Calculated properties

compound  system  theory  remark  result
aminated m-HfO2(001) (3.8 bridging NH2/nm², 3.8 bridging OH/nm²)  etch step *Hf + *OH + HF(g) + HF(g) → *Hf-F + HF(g) + H2O(g) (HF turning OH into H2O, with a second HF as the proton's relay), lateral cell area of 1.06 nm²  HSE06-D3(BJ)//r2SCAN+rVV10  not checked against measurements; other bonds change too; the surface is metastable, as it has a lower form  reaction energy (from the separated reactants to the separated products) -0.25 eV; reaction energy (from the separated reactants to the adsorbed products, before desorption) -2.10 eV; desorption energy of both gaseous products 1.84 eV
scission of surface-bound SiH3CH3 into surface-bound CH3 and SiH3 on the Co/Si termination of CoSi(100)  -  r2SCAN+rVV10//rev-vdW-DF2  not checked against measurements; the slab's lower magnetic state isn't used  reaction energy (each species adsorbed separately) -0.16 eV
dissociation of adsorbed AlHCl into adsorbed AlH and Cl on Ir(111)  -  optB88-vdW//rev-vdW-DF2  this method puts whole depositions too far uphill; a bond is so stretched that an adsorbate may be little more than its pieces  reaction energy (each species adsorbed separately) 1.13 eV
reaction Ru(chd)(CO)3* → Ru(CO)3* + chd* on Ru(10-15)  chd: 1,3-cyclohexadiene  optB88-vdW//rev-vdW-DF2  this method puts whole depositions too far uphill  reaction energy (each species adsorbed separately) -1.79 eV